{"compound": "initially bare Si(100), with buckled dimers (p(2×2)), then modified (added HCl: 6.8 per nm²)", "system": "recoil ejection of H from the surface, kick along the outward normal to the H atom, which has 1 H-Si bond to the surface and lies 1.87 Å below the highest atom, 1.18 nm² cell at 0 K", "method": "DFT (r2SCAN)", "length of the H-Si bond anchoring it to the surface prior to recoil [Å]": 1.48, "Bader partial charge on the recoil hydrogen atom before it is kicked [e]": -0.58}